Computed values

- SiFI2/C54-TiSi2(111) (Si-terminated): rev-vdW-DF2 nearest surface Ti distance from adsorbate Si 2.56 angstrom, d_min(Si_ads-Si_surf) 2.79 angstrom, nearest surface Si distance from adsorbate I 2.99 angstrom, F-Si bond length of the adsorbed species 1.63 angstrom, maximum Si–I bond distance in the adsorbate 2.64 angstrom